Compound  System  Functional  Remark  Harmonic wavenumber [cm-1]
α-cristobalite SiO2(101) slab bearing 4.9 single silanols (≡Si-OH) per square nanometer of surface  band of the bend of OH bonded to Si (mixed with the Si-O stretch of OH bonded to Si; motion of the slab's own bonds; the higher in wavenumber of 2 such; one mode per cell) at the reacting site before the step O-SiMe3* + [AlMe2(OiPr)]2 → O-Al2Me3(OiPr)2* + SiMe4 (earlier: SiMe3(NMe2) binds at O-H and loses NMe2 as HNMe2), 1.6 nm² per periodic cell  rev-vdW-DF2  such values missed their lab check in r2SCAN+rVV10  951